Relaxed structures from a DFT study of these cases:
- an O vacancy with added H near the interface of Al2O3 on In-terminated InAs(001)
- an O vacancy near the interface of Al2O3 on In-terminated InAs(001)

They can include metastable forms and reference structures, such as a clean host or a free molecule. Learned potentials proposed many of the starting structures, and made any amorphous part.

A periodic cell (Al62As40H3In48O103, charge -1), relaxed in r2SCAN:
256
Lattice="12.2171 0 0 0 12.2171 0 -0.1269 -0.2775 28.9809" pbc="T T T"
In 3.234 5.436 0.008
In 2.65 0.159 0.326
In 8.965 6.112 0.506
In 6.293 8.711 0.46
In 11.932 9.043 0.513
In 6.123 2.953 0.587
In 9.203 11.83 0.625
As 1.409 4.11 1.447
As 4.477 7.249 1.627
As 1.503 10.514 1.778
As 10.765 1.259 1.908
As 4.434 1.393 1.85
As 10.682 7.328 2.032
As 7.436 10.513 1.986
As 7.611 4.495 2.051
In 0.111 5.714 3.237
In 3.058 8.881 3.202
In 2.908 2.91 3.332
In 9.194 2.852 3.361
In 5.976 5.941 3.448
In 9.097 8.934 3.384
In 5.943 12.062 3.439
In 0.071 11.973 3.452
As 1.591 7.31 4.771
As 1.574 1.29 4.94
As 7.644 1.286 4.853
As 4.526 4.301 4.897
As 10.786 4.293 4.875
As 7.613 7.392 4.922
As 4.529 10.363 4.859
As 10.714 10.4 4.877
In 0.043 8.812 6.346
In 6.118 2.775 6.418
In 3.061 5.839 6.429
In 9.194 5.81 6.375
In 6.116 8.908 6.436
In 3.078 11.91 6.431
In 9.17 11.928 6.379
In 0.008 2.755 6.462
As 4.662 1.172 7.944
As 10.704 1.191 7.924
As 1.595 4.245 7.937
As 7.701 4.257 7.925
As 4.668 7.29 7.922
As 10.777 7.269 7.907
As 1.558 10.342 7.903
As 7.693 10.388 7.934
In 3.162 8.84 9.401
In 9.235 8.802 9.412
In 0.046 11.89 9.437
In 3.11 2.688 9.468
In 9.202 2.697 9.488
In 0.064 5.717 9.485
In 6.162 5.737 9.498
In 6.213 11.893 9.524
As 1.707 7.237 10.879
As 10.762 10.334 10.929
As 1.585 1.151 10.993
As 4.669 4.143 11
As 10.861 4.078 11.002
As 7.776 7.234 10.951
As 4.693 10.293 10.968
As 7.736 1.18 11.072
In 0.176 8.788 12.304
In 9.308 5.628 12.427
In 3.09 5.645 12.507
In 6.248 8.747 12.494
In 3.214 11.889 12.476
In 9.32 11.844 12.563
In 0.169 2.623 12.72
In 6.074 2.559 12.653
As 11.034 7.127 13.738
As 4.851 7.019 13.928
As 1.636 10.274 13.92
As 7.794 4.114 13.96
As 7.697 10.362 14.012
As 4.405 1.209 14.185
As 1.754 4.141 14.219
As 10.973 0.89 14.257
H 8.184 7.136 15.026
In 9.444 8.697 14.988
In 3.345 8.768 15.112
In 9.042 2.274 15.318
In 0.164 5.738 15.547
In 5.964 11.82 15.535
In 6.806 5.944 15.63
In 4.012 3.581 15.904
In 0.19 11.275 15.855
O 7.37 1.147 15.977
O 4.83 10.046 16.006
O 10.996 9.748 16.183
H 3.257 5.374 16.639
O 10.931 5.188 16.82
O 6.531 7.721 16.882
O 1.176 6.992 16.964
O 3.739 7.846 17.149
Al 5.188 8.802 17.183
O 1.256 0.28 17.268
O 9.496 7.761 17.317
O 8.945 2.699 17.351
O 2.469 2.834 17.398
O 8.055 5.327 17.497
O 8.532 9.923 17.484
Al 9.696 6.028 17.594
O 1.3 9.938 17.55
Al 7.227 1.38 17.726
Al 2.737 6.438 17.722
Al 7.854 8.326 17.817
Al 10.411 9.372 17.781
O 5.995 0.116 17.922
Al 0.98 1.91 17.875
O 11.501 2.03 17.873
Al 0.974 8.339 18.073
Al 8.163 3.832 18.423
Al 1.797 11.331 18.47
O 8.601 0.641 18.598
O 5.829 9.668 18.566
Al 9.994 1.904 18.711
O 6.691 2.849 18.667
Al 8.675 11.16 18.695
O 10.448 10.893 18.796
O 11.622 8.513 18.886
Al 5.104 11.265 18.943
O 3.42 11.362 18.946
Al 2.889 3.352 19.022
O 2.496 5.094 19.074
O 2.197 7.635 19.217
O 5.53 5.19 19.384
O 9.753 5.993 19.375
O 7.524 7.731 19.458
O 1.571 2.292 19.628
O 9.168 3.233 19.802
Al 5.797 3.602 20.015
Al 6.212 6.6 19.998
O 7.997 10.296 20.025
O 0.758 11.704 19.966
O 4.2 2.783 20.112
Al 11.174 11.667 20.189
O 10.571 1.087 20.346
O 0.026 6.269 20.311
O 5.113 7.951 20.313
Al 6.486 9.273 20.286
Al 10.896 5.121 20.403
O 11.465 3.524 20.531
Al 1.726 5.791 20.522
Al 3.377 8.074 20.456
Al 11.486 7.931 20.568
Al 8.872 6.74 20.796
O 5.492 10.852 20.752
Al 0.756 2.908 21.04
O 9.769 8.242 21.038
O 2.881 9.558 21.236
O 7.296 6.203 21.34
Al 10.014 2.531 21.367
Al 1.477 0.081 21.501
O 2.938 6.686 21.459
Al 8.873 9.823 21.501
O 10.552 10.65 21.537
O 3.238 0.202 21.626
Al 4.168 1.764 21.636
O 6.645 3.671 21.574
O 1.629 4.331 21.625
O 5.861 1.176 21.665
O 9.943 5.595 21.797
O 0.233 8.392 21.915
Al 4.018 10.765 21.907
O 7.253 8.909 21.988
O 0.751 1.541 22.152
O 8.696 1.773 22.334
Al 6.544 11.84 22.263
O 8.218 11.261 22.385
Al 1.578 9.448 22.501
O 0.78 11.059 22.527
Al 7.006 2.273 22.614
Al 6.979 5.217 22.764
Al 3.907 6.516 22.92
O 3.73 2.776 22.953
O 10.871 3.102 22.965
O 5.149 5.252 22.955
Al 11.35 10.874 23.124
O 4.738 8 23.158
O 5.301 11.022 23.16
O 0.039 5.727 23.349
Al 1.392 4.675 23.387
Al 6.442 8.218 23.421
Al 8.916 0.308 23.47
O 10.777 0.329 23.535
O 8.383 4.424 23.545
Al 10.339 5.043 23.525
O 2.962 10.487 23.6
Al 11.977 1.827 23.68
O 7.098 0.683 23.796
Al -0.062 7.525 23.762
O 1.731 8.313 23.806
Al 4.692 3.825 23.91
O 2.753 5.661 24.032
O 7.102 6.673 24.026
O 6.251 2.949 24.175
O 11.433 9.439 24.151
O 0.957 3.257 24.324
O 10.38 6.806 24.252
Al 4.217 11.383 24.452
O 6.508 9.149 24.991
Al 2.632 9.242 25.037
O 8.877 11.407 24.958
O 4.435 0.764 25.051
O 0.577 0.985 25.246
Al 8.294 3.714 25.157
Al 6.422 1.364 25.336
O 10.007 4.231 25.369
O 4.451 4.614 25.547
O 0.325 7.568 25.639
Al 7.442 10.528 25.556
Al 3.337 6.023 25.711
Al 7.246 6.468 25.811
O 3.522 7.816 25.762
O 4.17 10.221 25.785
O 8.119 2.078 25.9
Al 1.239 2.545 25.907
Al 11.951 9.322 25.877
Al 10.394 6.941 25.986
O 1.398 10.204 25.98
O 7.188 4.69 26.185
Al 5.144 8.511 26.205
O 6.399 11.803 26.218
O 11.355 10.975 26.379
Al 0.649 11.837 26.396
O 8.7 7.16 26.478
Al 9.676 11.214 26.543
Al 4.032 1.461 26.624
O 5.798 6.958 26.63
O 5.583 2.305 26.71
O 2.718 2.485 26.727
Al 5.6 4.098 26.778
Al 10.824 4.101 26.91
O 10.685 8.49 26.876
O 8.391 10.013 26.943
O 2.237 5.69 27.044
O 0.11 3.188 27.061
O 11.362 5.782 27.05
Al 0.714 6.659 27.13
Al 5.067 11.051 27.124
Al 8.687 1.805 27.604
O 3.981 0.039 27.723
O 9.51 0.252 27.701
O 5.458 9.475 27.747
Al 9.087 8.604 27.75
O 0.942 0.385 27.984
O 9.999 2.929 27.968
H 9.101 5.093 27.971
O 4.977 4.27 28.415
O 0.948 7.676 28.471
O 7.49 1.527 28.811
In 11.9 2.052 28.823
O 8.036 7.735 28.93
O 10.015 9.751 28.957

A periodic cell (Al62As40H3In48O103, charge -1), relaxed in r2SCAN:
256
Lattice="12.2171 0 0 0 12.2171 0 -0.1269 -0.2775 28.9809" pbc="T T T"
In 3.257 5.452 0.012
In 2.665 0.173 0.33
In 8.96 6.121 0.531
In 6.301 8.737 0.484
In 11.935 9.038 0.501
In 6.136 2.982 0.601
In 9.222 11.836 0.635
As 1.407 4.153 1.445
As 4.472 7.284 1.636
As 1.489 10.54 1.775
As 10.76 1.296 1.91
As 4.425 1.442 1.856
As 7.43 10.559 1.991
As 7.592 4.533 2.087
As 10.667 7.368 2.051
In 0.117 5.767 3.238
In 3.053 8.93 3.206
In 2.905 2.975 3.336
In 9.198 2.899 3.373
In 9.095 8.994 3.397
In 5.94 12.12 3.441
In 5.964 5.999 3.472
In 0.07 12.019 3.453
As 1.579 7.377 4.781
As 1.56 1.36 4.936
As 7.633 1.35 4.862
As 4.499 4.38 4.923
As 10.782 4.361 4.878
As 7.592 7.474 4.934
As 4.518 10.43 4.86
As 10.697 10.476 4.895
In 6.111 2.857 6.419
In 9.191 5.9 6.361
In 0.034 8.889 6.353
In 3.075 11.998 6.423
In 9.159 12.014 6.404
In 0.008 2.834 6.466
In 3.049 5.938 6.461
In 6.105 8.998 6.456
As 4.645 1.265 7.944
As 10.689 1.3 7.942
As 7.685 4.369 7.909
As 10.754 7.361 7.912
As 1.543 10.448 7.893
As 1.574 4.338 7.957
As 4.639 7.415 7.961
As 7.664 10.495 7.963
In 9.221 8.908 9.418
In 3.141 8.999 9.436
In 0.035 11.985 9.434
In 3.115 2.797 9.473
In 9.193 2.844 9.482
In 0.028 5.809 9.496
In 6.152 5.842 9.496
In 6.189 12.018 9.556
As 1.654 7.373 10.854
As 7.75 7.352 10.948
As 10.742 10.455 10.93
As 1.556 1.28 10.989
As 4.671 4.247 11.007
As 4.642 10.471 11.036
As 7.708 1.36 11.059
As 10.813 4.215 11.056
In 0.141 8.902 12.318
In 3.123 5.851 12.435
In 9.263 5.789 12.488
In 6.203 8.849 12.494
In 9.322 12.047 12.507
In 3.148 12.087 12.551
In 0.116 2.702 12.722
In 6.154 2.778 12.717
As 10.915 7.358 13.792
As 4.903 7.056 13.923
As 1.637 10.368 13.931
As 7.645 10.591 13.875
As 1.69 4.355 14.107
As 7.776 4.357 14.121
As 10.95 0.987 14.289
As 4.483 1.361 14.252
In 3.372 8.804 15.035
In 9.322 8.997 15.019
In 9.031 2.419 15.346
In 0.06 5.884 15.503
H 8.152 7.788 15.641
In 5.977 11.838 15.585
In 3.728 3.624 15.766
In 0.166 11.272 15.886
O 7.35 1.239 15.96
O 4.904 9.981 15.98
In 6.199 5.403 16.119
O 10.978 9.756 16.246
H 3.077 5.334 16.604
O 10.865 5.048 16.668
O 1.085 6.976 17.028
O 6.361 7.432 17.03
O 3.655 7.812 17.071
Al 5.157 8.706 17.178
O 1.276 0.283 17.253
O 8.959 2.67 17.413
O 2.502 2.818 17.381
O 8.506 9.747 17.437
O 9.666 7.615 17.549
O 1.355 9.944 17.528
O 8.035 5.251 17.588
Al 9.731 5.873 17.61
Al 7.918 8.049 17.61
Al 7.275 1.356 17.719
Al 2.67 6.422 17.716
Al 10.438 9.244 17.843
O 6.051 0.05 17.887
Al 0.978 1.897 17.873
O 11.502 1.981 17.889
Al 1.03 8.364 18.101
O 8.638 0.53 18.521
Al 8.201 3.769 18.54
Al 1.822 11.338 18.459
O 5.742 9.614 18.552
Al 8.647 11.037 18.61
Al 10 1.806 18.734
O 6.703 2.786 18.693
O 10.414 10.795 18.796
Al 5.115 11.232 18.928
O 3.438 11.436 18.94
Al 2.908 3.329 19.023
O 11.731 8.552 18.968
O 2.499 5.064 19.066
O 2.244 7.607 19.215
O 5.522 5.118 19.339
O 9.767 5.757 19.391
O 7.56 7.662 19.377
O 1.579 2.281 19.601
O 9.147 3.067 19.876
Al 6.247 6.538 19.906
O 0.761 11.655 19.947
Al 5.796 3.545 20.021
O 7.982 10.254 19.992
O 4.198 2.736 20.113
Al 6.509 9.194 20.207
Al 11.168 11.571 20.173
O 0.051 6.241 20.329
O 5.146 7.868 20.291
O 10.589 0.994 20.356
O 11.471 3.461 20.537
Al 10.952 5.076 20.489
Al 1.746 5.751 20.529
Al 3.421 8.02 20.465
Al 11.52 7.909 20.601
Al 8.886 6.675 20.726
O 5.506 10.807 20.734
Al 0.769 2.86 21.039
O 9.781 8.178 20.972
O 2.901 9.505 21.232
O 7.314 6.122 21.27
Al 10.032 2.438 21.387
Al 1.479 0.02 21.489
O 2.958 6.638 21.463
Al 8.868 9.762 21.458
O 10.56 10.561 21.531
O 3.24 0.152 21.626
Al 4.176 1.708 21.637
O 6.65 3.615 21.572
O 1.635 4.29 21.625
O 5.87 1.121 21.653
O 9.966 5.592 21.829
O 7.267 8.843 21.941
Al 4.036 10.721 21.885
O 0.245 8.34 21.967
O 0.775 1.489 22.142
Al 6.553 11.774 22.237
O 8.706 1.709 22.358
O 8.228 11.195 22.375
Al 1.609 9.402 22.522
O 0.784 11 22.512
Al 7.014 2.212 22.609
Al 7.003 5.182 22.73
O 3.753 2.732 22.947
Al 3.933 6.47 22.919
O 10.89 3.034 22.967
O 5.176 5.208 22.951
O 4.755 7.959 23.146
Al 11.355 10.813 23.115
O 5.305 10.971 23.146
Al 1.409 4.634 23.393
O 0.05 5.683 23.373
Al 6.462 8.184 23.391
Al 8.922 0.244 23.466
O 10.791 0.267 23.519
O 8.397 4.388 23.529
Al 10.341 5.028 23.548
O 2.962 10.444 23.601
Al 11.995 1.767 23.674
O 7.096 0.615 23.791
Al -0.046 7.49 23.783
O 1.748 8.271 23.832
Al 4.718 3.78 23.904
O 2.772 5.625 24.029
O 7.135 6.642 23.99
O 6.274 2.898 24.17
O 11.442 9.406 24.176
O 0.985 3.206 24.314
O 10.399 6.784 24.276
Al 4.223 11.344 24.439
O 4.446 0.72 25.05
O 6.525 9.115 24.969
O 8.893 11.371 24.961
Al 8.3 3.671 25.135
Al 2.639 9.211 25.057
O 0.582 0.943 25.246
Al 6.436 1.32 25.33
O 10.015 4.204 25.355
O 4.461 4.569 25.537
Al 7.452 10.494 25.546
Al 3.361 5.992 25.71
O 0.334 7.544 25.663
Al 7.268 6.434 25.78
O 3.533 7.787 25.77
O 4.183 10.188 25.779
O 8.133 2.041 25.89
Al 1.257 2.502 25.9
Al 11.957 9.295 25.897
Al 10.405 6.919 26.009
O 1.406 10.176 26.001
O 7.205 4.656 26.166
Al 5.163 8.474 26.187
O 6.414 11.769 26.221
O 11.36 10.945 26.408
Al 0.654 11.808 26.41
O 8.706 7.135 26.482
Al 4.051 1.424 26.624
O 5.805 6.909 26.579
Al 9.678 11.192 26.553
O 5.597 2.275 26.701
O 2.728 2.435 26.731
Al 5.617 4.069 26.767
Al 10.845 4.071 26.888
O 10.698 8.459 26.912
O 8.397 9.985 26.938
O 0.129 3.163 27.047
O 2.256 5.668 27.045
O 11.372 5.75 27.058
Al 0.728 6.628 27.146
Al 5.079 11.015 27.117
Al 8.691 1.798 27.599
O 4.002 0.005 27.732
O 9.496 0.236 27.704
O 5.477 9.436 27.732
Al 9.086 8.587 27.76
O 10.013 2.915 27.949
O 0.945 0.375 27.99
H 9.104 5.079 28.011
O 4.992 4.269 28.402
O 0.955 7.632 28.5
O 7.502 1.566 28.82
In 11.914 2.054 28.822
O 8.027 7.735 28.938
O 10.013 9.753 28.962

A periodic cell (Al62As40H3In48O103, charge +1), relaxed in r2SCAN:
256
Lattice="12.2171 0 0 0 12.2171 0 -0.1269 -0.2775 28.9809" pbc="T T T"
In 3.296 5.403 0.039
In 2.673 0.148 0.341
In 8.962 6.125 0.535
In 6.321 8.729 0.498
In 11.922 9.034 0.527
In 6.166 2.906 0.574
In 9.19 11.846 0.59
As 1.376 4.159 1.439
As 4.452 7.298 1.626
As 1.456 10.551 1.793
As 10.724 1.309 1.881
As 4.403 1.45 1.863
As 7.416 10.573 1.988
As 7.564 4.526 2.053
As 10.624 7.391 2.083
In 0.073 5.77 3.232
In 3.005 8.925 3.199
In 9.162 2.905 3.348
In 2.855 2.979 3.326
In 5.928 5.995 3.435
In 9.044 9.011 3.418
In 0.016 12.042 3.436
In 5.893 12.111 3.436
As 1.496 7.409 4.786
As 1.483 1.388 4.938
As 7.564 1.381 4.85
As 4.428 4.419 4.907
As 10.71 4.384 4.876
As 7.508 7.491 4.933
As 4.437 10.451 4.864
As 10.625 10.526 4.899
In 9.105 5.92 6.34
In 12.15 8.923 6.343
In 6.023 2.891 6.38
In 2.967 5.97 6.438
In 5.999 9.007 6.446
In 2.974 12.013 6.412
In 9.068 12.05 6.395
In 12.135 2.857 6.459
As 4.52 1.333 7.915
As 1.456 4.403 7.945
As 7.569 4.414 7.901
As 10.616 7.421 7.91
As 1.42 10.486 7.906
As 7.548 10.53 7.942
As 10.578 1.345 7.955
As 4.501 7.466 7.984
In 2.976 2.851 9.433
In 9.056 8.941 9.42
In 12.108 12.009 9.437
In 9.07 2.9 9.461
In 6.042 5.901 9.464
In 12.131 5.896 9.457
In 2.974 9.027 9.462
In 6.044 12.062 9.475
As 1.473 7.43 10.931
As 10.589 10.469 10.944
As 1.419 1.345 10.971
As 7.546 1.396 11.012
As 4.522 4.319 10.988
As 10.644 4.353 11.027
As 7.54 7.436 10.993
As 4.479 10.58 10.998
In 2.994 5.886 12.435
In -0.05 8.952 12.419
In 9.088 12.037 12.44
In 2.957 -0.101 12.532
In 9.102 5.905 12.499
In 5.937 8.95 12.49
In 5.975 2.811 12.617
In 12.147 2.809 12.584
As 7.413 10.632 13.921
As 7.592 4.337 14.043
As 4.34 7.459 14.016
As 10.678 7.459 13.953
As 1.438 10.505 13.953
As 10.701 1.144 14.13
As 1.442 4.451 14.075
As 4.436 1.304 14.245
H 7.844 7.554 14.259
In 6.58 6.549 15.02
In 9.267 9.333 15.163
In 8.795 2.421 15.307
In 3.154 3.178 15.561
In 0.056 6.118 15.559
In 2.721 8.986 15.618
In 12.115 11.698 15.681
In 5.83 11.768 15.764
O 7.21 1.227 15.977
O 4.594 9.932 16.185
O 11.074 9.955 16.25
O 1.414 7.405 16.507
O 6.735 7.886 16.662
H 4.157 4.525 16.797
O 11.184 5.436 17.095
Al 5.234 8.652 17.212
O 8.371 10.02 17.215
O 1.182 0.049 17.278
O 2.344 2.584 17.391
O 8.928 2.64 17.356
O 9.643 7.874 17.528
O 4.268 7.241 17.558
Al 7.255 1.363 17.735
O 8.217 5.353 17.746
O 1.967 9.65 17.695
O 11.433 1.802 17.755
Al 9.799 6.099 17.819
Al 7.946 8.39 17.795
Al 10.801 9.257 17.83
O 6.025 0.063 17.929
Al 0.884 1.656 17.955
Al 4.07 5.646 18.134
Al 1.373 8.077 18.123
O 8.63 0.535 18.537
Al 8.246 3.798 18.471
Al 1.934 11.199 18.477
O 6.701 2.862 18.633
O 5.748 9.608 18.598
Al 8.734 11.048 18.576
Al 9.983 1.785 18.705
O 10.485 10.715 18.811
O 11.984 8.432 18.88
Al 2.876 3.046 19.026
Al 5.121 11.234 18.995
O 3.48 11.655 18.993
O 2.75 4.822 19.052
O 5.424 5.2 19.3
O 7.485 7.736 19.348
O 2.296 7.35 19.413
O 1.522 2.098 19.635
O 9.925 6.006 19.578
O 9.203 3.099 19.809
O 8.089 10.161 19.916
O 0.82 11.565 19.932
Al 5.771 3.508 19.978
Al 6.341 6.562 19.957
O 4.228 2.622 20.08
Al 11.233 11.553 20.184
O 10.642 0.979 20.294
Al 6.537 9.207 20.265
Al 1.908 5.745 20.433
O 0.167 6.165 20.37
O 5.225 7.847 20.428
O 11.508 3.416 20.489
Al 11.049 5.051 20.521
Al 11.652 7.842 20.564
Al 3.495 7.947 20.557
O 5.57 10.808 20.762
Al 9.059 6.629 21.023
Al 0.785 2.818 21.069
O 9.909 8.168 21.064
O 2.998 9.488 21.225
O 7.417 6.066 21.26
Al 10.084 2.425 21.352
Al 1.561 -0.01 21.465
O 6.591 3.647 21.492
O 1.697 4.244 21.538
O 3.1 6.52 21.528
Al 8.942 9.76 21.454
O 10.619 10.574 21.54
O 3.311 0.143 21.681
O 5.92 1.191 21.739
Al 4.223 1.715 21.716
O 0.355 8.317 21.934
O 7.378 8.801 21.949
Al 4.115 10.712 21.933
O 10.062 5.426 21.961
O 0.82 1.434 22.141
O 8.772 1.667 22.273
O 8.264 11.201 22.319
Al 6.621 11.876 22.316
Al 1.693 9.39 22.511
O 0.861 10.98 22.499
Al 7.136 2.369 22.694
Al 6.986 5.123 22.723
O 3.632 2.827 22.906
O 11.012 3.028 22.955
O 5.226 5.178 23.039
Al 4.015 6.46 23.01
Al 11.439 10.795 23.121
O 4.867 7.931 23.227
O 5.386 10.999 23.185
Al 1.619 4.534 23.337
Al 8.998 0.226 23.43
O 0.265 5.628 23.389
Al 6.582 8.139 23.408
O 10.863 0.254 23.515
O 8.078 3.941 23.471
Al 10.76 4.973 23.592
O 3.039 10.405 23.591
Al 12.084 1.717 23.683
O 7.225 0.637 23.823
Al 0.116 7.473 23.798
O 1.866 8.227 23.797
O 7.3 6.564 23.939
Al 4.651 3.754 23.959
O 2.877 5.571 24.086
O 6.047 2.723 24.203
O 11.559 9.38 24.163
O 1.069 3.17 24.306
O 10.595 6.743 24.255
Al 4.266 11.316 24.463
O 8.969 11.315 24.916
O 6.625 9.064 24.969
O 4.422 0.681 25.099
Al 2.691 9.173 25.075
O 0.648 0.919 25.245
Al 8.359 3.626 25.161
O 10.053 4.228 25.249
Al 6.428 1.292 25.329
Al 7.51 10.479 25.522
O 4.466 4.499 25.613
O 0.475 7.571 25.683
Al 3.436 5.965 25.783
Al 7.317 6.382 25.754
O 3.56 7.761 25.806
O 4.246 10.134 25.772
O 8.139 2.025 25.903
Al 1.317 2.478 25.907
Al 12.029 9.284 25.9
Al 10.447 6.92 25.979
O 1.477 10.175 25.997
O 7.252 4.612 26.159
Al 5.214 8.44 26.155
O 6.441 11.732 26.192
O 8.748 7.114 26.427
O 11.421 10.925 26.398
Al 0.711 11.792 26.416
O 5.813 6.839 26.472
Al 9.738 11.173 26.525
Al 4.076 1.375 26.685
O 5.636 2.206 26.79
O 2.753 2.39 26.801
Al 5.661 4.007 26.787
Al 10.875 4.07 26.835
O 10.734 8.448 26.877
O 8.441 9.99 26.928
O 0.139 3.138 27.003
O 11.425 5.738 26.985
O 2.301 5.655 27.097
Al 5.127 10.964 27.12
Al 0.778 6.624 27.165
Al 8.717 1.767 27.591
O 9.565 0.23 27.666
Al 9.115 8.582 27.739
O 5.543 9.379 27.71
O 4.041 -0.067 27.766
O 10.009 2.932 27.877
O 0.964 0.363 27.999
H 9.204 5.112 28.021
O 5.044 4.246 28.424
O 0.929 7.602 28.548
In 11.912 2.042 28.791
O 7.578 1.478 28.86
O 8.022 7.715 28.88
O 10.011 9.741 28.951
